Simulation summary

Compound & Space group & Case & experiment & Method & Remark & Result \\
\hline
Ir2Si & Fm-3m & (331) slab & - & r²SCAN & - & surface energy γ 2.33 J m-2 \\
BaSr3O4 & Pm-3m & - & - & r²SCAN & - & ΔE_f -2.88 eV atom⁻¹ \\
TlHfO(AsO4) & P41 & (101) slab & - & r²SCAN & - & surface energy γ 0.82 J m-2 \\
Hf3N4 & Pbam & - & - & r²SCAN & - & ΔE_f -1.86 eV atom⁻¹ \\
NaPtGa2 & Cmcm & - & - & HSE & - & computed E_g 0.00 eV \\
Li2CaBr4 & C2/m & - & - & r²SCAN & - & theoretical density 3.32 g/cc; cohesive energy 3.47 eV atom⁻¹ \\
CaMn6Sn6 & P6/mmm & - & - & r²SCAN & - & shear elastic modulus 47 GPa; Young's modulus E 111 GPa \\
Sm2FeRh5B2 & P4/mbm & - & - & r²SCAN & 4f moments left out & total magnetic moment per atom 0.45 μB per atom \\
In8Al8Se7S9 & P-1 & - & - & r²SCAN & - & shear elastic modulus 7 GPa; Young's modulus E 18 GPa \\
CsTaSe3 & Cmc21 & - & - & r²SCAN & - & total magnetic moment per atom 0.00 μB per atom \\
TlBi3In7SbS18 & Pm & neutral vacant S site (VS), S-rich regime & - & HSE06+D3 & - & formation energy 0.96 eV \\
Mg18Cd5SnTe24 & P2 & (110) slab & - & r²SCAN & may be polar & surface energy γ 0.44 J m-2 \\
Ca15Mg6Sb4As2S12 & C2/m & (102) surface & - & r²SCAN+rVV10 & may be polar & surface energy γ 0.64 J m-2 \\
PdO & Fm-3m & - & PdO (P42/mmc): cohesive energy 741 kJ/mol (heats of formation); PdO (tetragonal, P42/mmc): density 8.3 g/cm³ (298 K) & r²SCAN & - & theoretical density 8.87 g/cc; energy above the convex hull of competing phases 420 meV atom⁻¹; cohesive energy 3.64 eV atom⁻¹ \\
Y(NH2)3 & R-3 & - & - & r²SCAN & - & ΔE_f -0.69 eV atom⁻¹ \\
Zr2SnN & P63/mmc & (0001) slab & - & PET-MAD & - & MLIP molecular adsorption energy of H2O (MLIP-relaxed structures) -0.71 eV \\
Al2Nb3SeI13 & P1 & - & - & r²SCAN+rVV10 & - & computed E_g 0.75 eV \\
Ba5Ta6O18 & P4/mmm & - & - & r²SCAN & - & ΔE_f -3.19 eV atom⁻¹ \\
SiC & Pnnm & (301) slab & SiC (phase not stated): mean surface energy 2.8 J/m² (ceramic) & r²SCAN & - & surface energy γ 2.68 J m-2 \\
Pt3In2 & Pnma & - & - & r²SCAN & - & ΔE_f -0.55 eV atom⁻¹ \\
Ti9Ta3Sn3C8As3 & Pm & - & - & GGA-PBEsol & - & total magnetic moment per atom 0.00 μB per atom \\
Fe2CoPb & Cmcm & - & - & r²SCAN & - & shear elastic modulus 44 GPa; Young's modulus E 115 GPa \\
NaCl-type MgTe & - & interstitial H atom (H_i) & - & the study of a defect (r²SCAN, against HSE06's band edges) & - & ΔH_f of the defect at E_F = E_VBM + E_g/2 in its most favorable growth limit 1.59 eV \\
Cs2Au & P-3m1 & - & - & r²SCAN+rVV10 & - & ΔE_f -0.17 eV atom⁻¹ \\